{"formula": "non-crystalline In–Ga–Zn oxide with [In]:[Ga]:[Zn] = 1:2:1", "case": "In atom (bonded to 5 O; to 6 O without the defect; 3.71 Å from the defect) at an O vacancy holding one H (charge +1; as H on metal; the missing O was bonded to 3 In and 1 Ga; nearest metals In at 1.9 Å, In at 2.5 Å, In at 2.6 Å, Ga at 2.7 Å and Zn at 3.0 Å)", "xc": "LAK on r²SCAN geometries", "remark": "such values missed their lab check, which had only other elements; a learned potential made the glass; includes a lasting rearrangement of the glass", "quadrupole coupling C_Q of ¹¹⁵In [MHz]": -214}
{"formula": "amorphous InGaZnO4 of low density (5.53 g/cm³)", "case": "O atom (bonded to 2 In and 1 Zn at 1.87 to 2.14 Å), defect-free, quenched sample 5", "xc": "r2SCAN meta-GGA", "remark": "such values missed their lab check; a learned potential made the glass", "quadrupole coupling C_Q of ¹⁷O [MHz]": 3.46, "field-gradient asymmetry η": 0.89}
{"formula": "the third transition state in the aqueous cleavage of the Si-N bond of Si(NH2)2(OH)-NHSiH3 (a cluster model of silicon nitride) by HF2⁻ with NH4⁺", "case": "3 further explicit waters, etchant at 1 mol/L, its parts already together, associative path; at this point: Si-F forms", "xc": "B3LYP-D4/C-PCM", "Si-N distance (bond to the leaving group) [Å]": 1.736, "magnitude of the imaginary frequency [cm-1]": 144, "Si-F distance (forming bond) [Å]": 2.505, "angle between the forming bond and the bond to the leaving group [degrees]": 83}
{"formula": "gaseous Ru(allyl)2", "xc": "PBE0-D3(BJ)", "remark": "a ground state's spin is unsure", "shortest Ru-C distance (centre to ligand) [Å]": 2.047, "longest Ru-C distance (centre to ligand) [Å]": 2.162, "intrinsic atomic orbital charge on the central Ru [e]": 0.54, "Bader charge on the central Ru [e]": 0.59}
{"formula": "Al-doped rutile TiO2 with 2 Al replacing Ti and 1 O vacancy per 16 formula units", "case": "Cm configuration, lowest in energy of those found, (110) film with in-plane lattice 50% of the way from unstrained to MoO2-matched, axes in the ideal rutile setting, b ≥ a", "xc": "r²SCAN+rVV10", "remark": "this method missed its lab check; the rutile cell can't hold a distortion that may lower it; for one orientation of the dopants; the cell is polar, so this may be a frozen ferroelectric's response; r2SCAN+rVV10 missed a lab check of how strain shifts anatase's soft mode; undoped rutile TiO2 comes out much too soft", "soft-mode frequency along a [cm-1]": 69, "soft-mode frequency along b [cm-1]": 69, "soft-mode frequency along c [cm-1]": 79, "soft-mode share of the ionic permittivity along a": 0.31, "soft-mode share of the ionic permittivity along b": 0.31, "soft-mode share of the ionic permittivity along c": 0.41}
{"formula": "slab model of the orthorhombic Pca21 HfO2 (101) surface (free-standing, 8 cation layers)", "case": "c as the polar axis, uptake of 2 H2O per surface plus transfer of 1 H⁺ from the positive to the negative surface, cell area 36 Å²", "xc": "r²SCAN on r²SCAN+rVV10 geometries", "remark": "not checked against measurements", "surface energy (mean of both faces, relative to the crystal and free H2O at 0 K) [J/m2]": 0.2, "energy relative to the bulk monoclinic (P21/c) phase and free H2O at 0 K [meV per cation]": 126.1, "energy of the crystal that it was cut from relative to the bulk monoclinic (P21/c) phase [meV per cation]": 61.7, "energy change from the bare film (per cell, taking up H2O, negative if favorable) [eV]": -8.503}
{"formula": "gaseous TaOI2⁻", "case": "triplet, anion of: diiodooxotantalum", "xc": "ωB97M-V//ωB97X-D3(BJ)", "remark": "the singlet is spin-contaminated, so the true gap may differ much; a ground state's spin is unsure", "electronic energy of the singlet relative to the triplet [eV]": 0.02}
{"formula": "Si vacancy on the Si-terminated C40-TaSi2(10-10) surface", "case": "surface reconstructed within the as-cleaved cell, lowest-energy structure found", "xc": "r²SCAN + transition-state theory with r²SCAN vibrations", "remark": "this method missed its lab check on pure metals' adatoms; a lower form of the defect may exist; this form of the face wouldn't be stable in equilibrium", "log10 of the defect's own diffusion coefficient in cm²/s at 300 °C (along [010])": -11.2, "log10 of the surface mass-transport diffusivity δD in cm³/s at 100 °C (along [010], stoichiometric crystal)": -28.6, "log10 of the surface mass-transport diffusivity δD in cm³/s at 300 °C (along [010], stoichiometric crystal)": -22.0, "log10 of the surface mass-transport diffusivity δD in cm³/s at 400 °C (along [010], stoichiometric crystal)": -20.2}
{"formula": "elementary step SiClI* + * → SiI* + Cl* on C54-TiSi2(111) with Si termination", "xc": "harmonic transition-state theory on optB88-vdW//rev-vdW-DF2", "remark": "the same calculation in rev-vdW-DF2 missed its lab check on barriers; no saddle was found on the path", "log10 of the forward rate constant in s⁻¹ (200 °C)": 7.3, "log10 of the forward rate constant in s⁻¹ (300 °C)": 8.4, "log10 of the forward rate constant in s⁻¹ (400 °C)": 9.2, "log10 of the backward rate constant in s⁻¹ (300 °C, per site at unit coverages)": 10.1}
{"formula": "γ-indium monoselenide", "case": "interstitial Cl atom (Cl_{i})", "xc": "r²SCAN+rVV10 with HSE06 band edges", "remark": "a lower state may be missing", "highest stable charge [e]": 1, "lowest stable charge [e]": -1}
{"formula": "bare Co(0001)", "case": "C atom (bonded to O and Mo; one of 3 alike) of intact adsorbed Mo(CO)6, coverage 1.19 per nm²", "xc": "r²SCAN ΔSCF on r²SCAN+rVV10 geometries", "remark": "its lab check passed, but had no case like this; at best metastable, as a reacted form is lower", "core-level C 1s binding energy (from the Fermi level, calibrated to one measured line) [eV]": 285.84}
{"formula": "diamond cubic Si", "sg": "Fd-3m", "case": "Al on Si's site next to a vacancy of Si, charge -2, spin 1/2, about C2h symmetry, nucleus: Si with 4 Si at 2.35 to 2.36 Å, 3.97 Å from the atom with the most spin, mean of 4 alike", "xc": "PBEsol on HSE06 geometries", "net spin on the atom (in its Voronoi cell) [electrons]": 0.015}
{"formula": "interstitial H near the interface of amorphous SiO2 on amorphous InGaZnO4", "case": "0.9 Å into the amorphous InGaZnO4 from interface 1, bonded to 1 O at charge +1, bonded to 2 Ga at charge -1", "xc": "HISS", "remark": "one site in one model; one charge is only metastable; the same calculation in HSE06 missed its lab check", "transition level above valence band of amorphous InGaZnO4 (+1/0) [eV]": 6.58}
{"formula": "gas-phase dissociative electron attachment e⁻ + HfCp(NMe2)3 → Hf(NMe2)3⁻ + Cp", "xc": "B2GP-PLYP-D3(BJ)//ωB97X-D3(BJ)", "remark": "not checked against measurements", "thermochemical threshold energy at 0 K [eV]": 4.31}
{"formula": "the gas-phase reaction InH3(C2H4) → InH3 + C2H4", "xc": "a collision-limit estimate on PBE0-D3(BJ)", "remark": "not checked against measurements", "log10 of an upper bound on the high-pressure rate constant in s⁻¹ (200 °C)": 11.9, "log10 of an upper bound on the high-pressure rate constant in s⁻¹ (300 °C)": 12.5, "log10 of an upper bound on the high-pressure rate constant in s⁻¹ (400 °C)": 12.9}
{"formula": "Al8Mo3", "sg": "C2/m, #12", "case": "interstitial Mo (Mo_{i}), in an interstitial hole, non-split, lowest formation energy among the sites found, unit cell with beta = 101 deg", "xc": "r²SCAN + dilute-defect thermodynamics", "remark": "not checked against measurements; uses lower magnetic states in which it wasn't relaxed", "effective (Arrhenius) formation energy at 300 °C (stoichiometric crystal) [eV]": 5.95, "effective (Arrhenius) formation energy at 300 °C (0.2 at.% excess Al) [eV]": 7.51, "effective (Arrhenius) formation energy at 300 °C (0.2 at.% excess Mo) [eV]": 4.58}
{"formula": "borosilicate glass with a 4:15 molar ratio of boron to silicon (model composition Si30B8O72)", "case": "reaction B-O + NH3 → B-NH2 + H-O of one molecule with one B-O bond, averaged over 3 representative bonds", "xc": "PBE0-D3(BJ) on r²SCAN+rVV10 geometries", "remark": "barely checked against measurements; the glass is a bond-switching model; probably about 0.2 eV too low, to judge by coupled cluster on molecules", "transition-state energy (relative to the free gas and the empty glass) [eV]": 0.79}
{"formula": "hcp Ru", "sg": "P63/mmc", "case": "Mo migration by the vacancy mechanism, path: the lowest for long-range travel, on Ru's site, paired with a vacancy of Ru", "xc": "RPBE", "migration barrier [eV]": 2.19}
{"formula": "hydroxylated MgO(111) (bridging OH coverage 13.1 nm⁻²)", "case": "reaction OH* + CF3COOH → O2CCF3* + H2O (surface group's replacement), surface cell area 0.91 nm²", "xc": "ωB97M-V//r²SCAN+rVV10", "remark": "not checked against measurements", "reaction energy (from the separated reactants to the separated products) [eV]": -0.84, "reaction energy (from the separated reactants to the adsorbed products, before desorption) [eV]": -1.31, "desorption energy of the gaseous product [eV]": 0.48}
{"formula": "AlCl3 adsorbed on Al/Ir-terminated IrAl(110)", "xc": "rev-vdW-DF2", "shortest bond from adsorbate Al to surface Ir [Å]": 2.44, "shortest bond from adsorbate Al to surface Al [Å]": 3.00, "shortest bond from adsorbate Cl to surface Ir [Å]": 2.55, "shortest bond from adsorbate Cl to surface Al [Å]": 2.46, "longest Al-Cl bond length within the adsorbate [Å]": 2.32}
{"formula": "anatase titanium dioxide", "case": "Sc at the Ti position (Sc_{Ti}), energetically preferred configuration in each charge state", "xc": "HSE06 hybrid DFT", "remark": "not checked against measurements", "relaxation volume (charge -1, Fermi level at the valence band top) [Å³]": 6.5, "relaxation volume (charge -1, Fermi level at the conduction band bottom) [Å³]": 6.7, "slope of the formation energy with tensile biaxial strain in the (001) plane (charge -1, Fermi level at the valence band top) [meV/%]": -116, "slope of the formation energy with tensile strain under uniaxial stress along [100] (charge -1, Fermi level at the valence band top) [meV/%]": -46}
{"formula": "isolated neutral He–Hf atom pair", "case": "most stable electronic state found within the spin-unrestricted approach", "xc": "scalar-relativistic r²SCAN", "expectation value of S² (0.1 Å apart)": 12, "expectation value of S² (0.125 Å apart)": 12, "expectation value of S² (0.15 Å apart)": 12, "expectation value of S² (0.2 Å apart)": 12, "expectation value of S² (0.25 Å apart)": 6.01, "expectation value of S² (0.3 Å apart)": 6.01}
{"formula": "Ti(CH2)Cl3 on Al-terminated gamma-TiAl(110)", "xc": "r²SCAN+rVV10//rev-vdW-DF2", "remark": "the same calculation in rev-vdW-DF2 missed its lab check; the slab's lower magnetic state isn't used", "formation energy (against Ti(s), CH4(g), HCl(g) and H2(g)) [eV]": -4.97}
{"formula": "wurtzite beryllium oxide", "case": "C-vacancy pair (C_{O}–V_{O}), in the most stable geometry along its diffusion pathway", "xc": "HSE06 hybrid DFT", "remark": "a rival form or path lies close; not checked against measurements", "lowest principal value of the elastic dipole (positive if it expands the crystal) (charge 0) [eV]": 9.0, "middle principal value of the elastic dipole (positive if it expands the crystal) (charge 0) [eV]": 15.7, "highest principal value of the elastic dipole (positive if it expands the crystal) (charge 0) [eV]": 16.8}